Computed values

Hf(NEtMe)4 adsorbed on α-cristobalite SiO2(101) with 4.9 single silanols per nm², coverage 0.61 × 10¹⁴ cm⁻², molecular state
functional: rev-vdW-DF2//r2SCAN+rVV10
remark: the same calculation in r2SCAN+rVV10 missed its lab check; at best metastable, as a reacted form is lower in r2SCAN+rVV10
adsorption energy (negative if bound): -0.96 eV

MeNH2 adsorbed on Si(100)-(2×1), with one OH and one H on each dimer, and every OH on the same side of the row, coverage 0.85 × 10¹⁴ cm⁻², molecular state
functional: CCSD(T)-corrected RPA+rSE//r2SCAN+rVV10
remark: not checked against measurements
adsorption energy (negative if bound): -0.74 eV